Calculated properties

Formula  Symmetry  Case  Functional  Theoretical direct band gap [eV]
UPb2TeO8 (001)  #14  11.9 Å thick film  HISS  4.449